Q: What does r²SCAN give for a rhombohedral LiCu₆(112̄0) slab (R3̄, No. 148)?
A: The electron work function is 3.60 eV.

Task: estimate the r²SCAN result for an orthorhombic Zr₃TiN₄(201) slab (Cmmm, No. 65).
Answer: electron work function 2.22 eV